According to revPBE, L12 AlPt3 has a volume of 15.2 Å³/atom.